Computed values

SnSiO4 [P-3m1] was studied in HSE06@PBE, where its calculated band gap equals 3.72 eV.